Calculated properties

1. 4H-silicon carbide, interstitial tantalum atom (Ta_i), 4H polytype, charge 0, spin 1/2, about C3v symmetry, nucleus: C with 4 Si at 1.86 to 1.88 Å, 3.72 Å from the atom with the most spin, mean of 3 alike: PBEsol on HSE06 geometries carbon-13 contact hyperfine coupling 10.3 MHz, ¹³C anisotropic hyperfine parameter b (A∥ = a + 2b) 0.54 MHz, net spin within the atom's Voronoi cell 0.006 electrons
2. C (Fd-3m), N on C's site next to a vacancy of C, charge -2, spin 1/2, about Cs symmetry, nucleus: C with 4 C at 1.48 to 1.55 Å, 1.48 Å from the atom with the most spin, mean of 2 alike: PBEsol on HSE06 geometries carbon-13 contact hyperfine coupling -10.3 MHz, ¹³C anisotropic hyperfine parameter b (A∥ = a + 2b) 0.95 MHz, net spin within the atom's Voronoi cell 0.001 electrons